Computed values

[HSE] single aluminum vacancy near the interface of fully strained Al0.5Ga0.5N on (0001)-oriented GaN, interface 2: N-polar GaN(000-1) in contact with Al0.5Ga0.5N, site 3.5 Å into Al0.5Ga0.5N with 4 N neighbours (remark: one site in one model; a metastable level; the defect moves or rebonds away from this site; a broken-symmetry spin state; this method missed its lab check): energy of the +2/+1 transition level relative to the valence-band edge of GaN = 0.61 eV, EC − Et (+2/+1, GaN) = 2.60 eV, energy of the +2/+1 transition level relative to the valence-band edge of Al0.5Ga0.5N = 1.03 eV, EC − Et (+2/+1, Al0.5Ga0.5N) = 3.12 eV
[TASK] •N≡Ga3 dangling bond with an added F, near the interface of Si3N4 on polar-face GaN, d = 1.0 Å into GaN, interface 2: N-polar GaN(000-1)/Si3N4 (remark: one site in one model; a lower structure may be missing; the passivant doesn't stay bonded at the defect; the defect moves or rebonds away from this site; its depth differs with its charge; the same calculation in HSE06 missed its lab check): energy of the -1/-2 transition level relative to the valence-band edge of GaN = 1.09 eV
[TASK] Ga_Si defect near the interface of SiO2 with the polar faces of GaN, 1.3 Å into amorphous SiO2 from interface 2 (N face, (000-1), of GaN), site bonded to 1 N + 3 O (remark: one site in one model; a metastable level in HSE06; involves a charge at which the stack's own anions bond to each other; the same calculation in HSE06 missed its lab check): energy of the +1/0 transition level relative to the valence-band edge of GaN = 1.04 eV
[HSE] C_Ga near the Al2O3/GaN(0001) interface, d = 1.3 Å into GaN, interface 1: Ga-polar GaN(0001)/Al2O3 (remark: one site in one model; one charge is only metastable; this method missed its lab check): energy of the 0/-1 transition level relative to the valence-band edge of GaN = 3.54 eV
[TASK] Ga vacancy near the pseudomorphic Al0.25Ga0.75N/GaN(0001) interface, GaN side of interface 1, the Ga-face (0001) of GaN facing Al0.25Ga0.75N, 6.2 Å in, 4 N neighbours (remark: one site in one model; the defect moves or rebonds away from this site; the same calculation in HSE06 missed its lab check): energy of the +3/0 transition level relative to the valence-band edge of GaN = 0.05 eV
[HSE] an N dangling bond (backed by three Ga) with added H near the interface of Al2SiO5 on GaN(0001), 1.2 Å into the GaN from interface 2, the N face, (000-1), of GaN against Al2SiO5 (remark: one site in one model; a metastable level; a lower structure may be missing; the carrier is trapped on other atoms nearby; this method missed its lab check): energy of the +1/0 transition level relative to the valence-band edge of GaN = 0.81 eV
[r²SCAN] interstitial H near the interface of HfO2 on GaN(0001), 0.1 Å into the GaN from interface 2, the N face, (000-1), of GaN against HfO2, bonded to 1 N at charge +1, bonded to 2 Hf at charge -1 (remark: one site in one model; a metastable level in HSE06; the H stays a proton, with its electrons on the stack's own atoms; the same calculation in HSE06 missed its lab check): energy of the 0/-1 transition level relative to the valence-band edge of GaN = 1.37 eV